First-principles data

## gas-phase dissociative ionization e⁻ + InCl(NMe2) → In(NMe2) + Cl⁺ + 2 e⁻
PBE0-D3(BJ)//ωB97X-D3(BJ) results
remark: not checked against measurements
thermochemical threshold energy at 0 K: 15.50 eV

## gas-phase electron-impact dissociative ionization GeHCl$_{2}$ + e⁻ → Cl⁺ + GeHCl + 2e⁻
r2SCAN-D4//ωB97X-D3(BJ) results
remark: not checked against measurements
thermochemical threshold energy at 0 K: 15.83 eV

## gas-phase dissociative electron attachment e⁻ + LaCl2(NMe2) → LaCl(NMe2) + Cl⁻
CCSD(T)//ωB97X-D3(BJ) results
remark: not checked against measurements
thermochemical threshold energy at 0 K: 1.78 eV

## gas-phase dissociative electron attachment e⁻ + TaF4(OiPr) → TaF4 + OiPr⁻
B2GP-PLYP-D3(BJ)//ωB97X-D3(BJ) results
remark: not checked against measurements
thermochemical threshold energy at 0 K: 3.14 eV

## dipolar dissociation (DD) channel e + C$_{2}$H$_{5}$Br → H⁻ + [CH$_{2}$BrCH$_{2}$]⁺ + e (gas phase, rearranged cation), parent molecule: bromoethane
CCSD(T)//ωB97X-D3(BJ) results
remark: not checked against measurements
thermochemical threshold energy at 0 K: 11.12 eV

## gas-phase ion-pair formation e⁻ + Me2SO2 → CH3SO2CH2⁺ (rearranged) + H⁻ + e⁻, parent molecule: dimethyl sulfone
CCSD(T)//ωB97X-D3(BJ) results
remark: not checked against measurements
thermochemical threshold energy at 0 K: 11.24 eV

## e + ClCO → O + CCl+ + 2e (dissociative ionization, gas phase)
CCSD(T)//ωB97X-D3(BJ) results
remark: not checked against measurements
thermochemical threshold energy at 0 K: 15.93 eV

## gas-phase dissociative electron attachment e⁻ + Zn(OH)(iPr-amd) → Zn(iPr-amd) + OH⁻, iPr-amd: N,N'-diisopropylacetamidinato
PBE0-D3(BJ)//ωB97X-D3(BJ) results
remark: not checked against measurements
thermochemical threshold energy at 0 K: 2.56 eV

## dipolar dissociation (DD) channel e + Si(SiCl$_{3}$)Cl → Cl⁻ + [Si(SiCl$_{3}$)]⁺ + e (gas phase, rearranged cation)
PBE0-D3(BJ)//ωB97X-D3(BJ) results
remark: not checked against measurements
thermochemical threshold energy at 0 K: 8.06 eV

## gas-phase dissociative electron attachment e⁻ + GaH2(SiMe3) → GaH(SiMe3) + H⁻
B2GP-PLYP-D3(BJ)//ωB97X-D3(BJ) results
remark: not checked against measurements
thermochemical threshold energy at 0 K: 2.71 eV

## gas-phase dissociative electron attachment e⁻ + Si(O)MeCl → SiMeCl⁻ + O
CCSD(T)//ωB97X-D3(BJ) results
remark: not checked against measurements
thermochemical threshold energy at 0 K: 5.28 eV

## the gas-phase dissociative electron attachment e⁻ + Nb(NtBu)Br → Nb(NtBu)⁻ + Br
ωB97M-V//ωB97X-D3(BJ) results
remark: not checked against measurements
thermochemical threshold energy at 0 K: 3.17 eV

## gas-phase dissociative electron attachment e⁻ + InCl2(dmae) → InCl(dmae) + Cl⁻, dmae: 2-dimethylaminoethoxo
ωB97M-V//ωB97X-D3(BJ) results
remark: not checked against measurements
thermochemical threshold energy at 0 K: 0.50 eV

## the gas-phase dissociative electron attachment e⁻ + BCpCl2 → BCl2 + Cp⁻
PBE0-D3(BJ)//ωB97X-D3(BJ) results
remark: not checked against measurements
thermochemical threshold energy at 0 K: 1.78 eV

## SiBr⁻ formation by electron attachment to gas-phase SiClBr with loss of a neutral chlorine atom
r2SCAN-D4//ωB97X-D3(BJ) results
remark: not checked against measurements
thermochemical threshold energy at 0 K: 2.90 eV

## gas-phase DI process e⁻ + InH$_{2}$(NH$_{2}$) → 2e⁻ + InH$_{2}$⁺ + NH$_{2}$
r2SCAN-D4//ωB97X-D3(BJ) results
remark: not checked against measurements
thermochemical threshold energy at 0 K: 9.87 eV

## reaction Ru(PF$_{3}$)$_{4}$(g) + e⁻ → Ru(PF$_{3}$)$_{3}$⁻(g) + PF$_{3}$(g)
ωB97M-V//ωB97X-D3(BJ) results
remark: not checked against measurements
thermochemical threshold energy at 0 K: -0.74 eV

## electron attachment to an isolated Te(SiH$_{3}$)$_{2}$ molecule with dissociation into neutral Te(SiH$_{3}$) and the SiH$_{3}$⁻ anion
r2SCAN-D4//ωB97X-D3(BJ) results
remark: not checked against measurements
thermochemical threshold energy at 0 K: 1.28 eV

## gas-phase dissociative ionization e⁻ + Sn(CH2tBu)Cl3 → Sn(CH2tBu)Cl2⁺ + Cl + 2 e⁻
PBE0-D3(BJ)//ωB97X-D3(BJ) results
remark: not checked against measurements
thermochemical threshold energy at 0 K: 11.03 eV

## gas-phase dissociative ionization e⁻ + RhCp(C2Me2)(CO) → Rh(C2Me2)(CO) + Cp⁺ + 2 e⁻, C2Me2: 2-butyne
r2SCAN-D4//ωB97X-D3(BJ) results
remark: not checked against measurements
thermochemical threshold energy at 0 K: 11.51 eV

## gas-phase electron-impact dissociative ionization AlBr$_{3}$(CO) + e⁻ → Br⁺ + AlBr$_{2}$(CO) + 2e⁻
CCSD(T)//ωB97X-D3(BJ) results
remark: not checked against measurements
thermochemical threshold energy at 0 K: 16.06 eV

## gas-phase dissociative ionization e⁻ + WOCl4(PMe3) → WOCl4 + PMe3⁺ + 2 e⁻
r2SCAN-D4//ωB97X-D3(BJ) results
remark: not checked against measurements
thermochemical threshold energy at 0 K: 8.54 eV

## the gas-phase dissociative ionization e⁻ + Cu(acac)(NH3) → Cu(NH3)⁺ + acac + 2 e⁻, acac: acetylacetonato
PBE0-D3(BJ)//ωB97X-D3(BJ) results
remark: not checked against measurements
thermochemical threshold energy at 0 K: 9.77 eV

## gas-phase ion-pair formation e⁻ + Me2O → OCH3⁺ (rearranged) + CH3⁻ + e⁻, parent molecule: dimethyl ether
r2SCAN-D4//ωB97X-D3(BJ) results
remark: not checked against measurements
thermochemical threshold energy at 0 K: 10.71 eV